Hf3 Si2 [P4/mbm], gold replacing silicon, 1-in-12 replacement; DFT-PBEsol; substitution energy 1.44 eV
Sb5 Sr8 Te1 [I-4], neutral strontium vacancy (site 1 of 2), 28 atoms per supercell, pure elements as reference; DFT-HSE06 (remark: doubtful: it includes the strain energy of another functional's geometry); formation energy 3.90 eV
Al3 Pt1 Y4 [Pmm2], copper replacing platinum, 1-in-4 replacement; DFT-HSE06; density of states within about 0.4 eV of the Fermi level 0.605 states/eV per atom
Al5 Co1 Sc1 [P4/mmm], gold replacing cobalt, 1-in-4 replacement; DFT-PBEsol; substitution energy 0.76 eV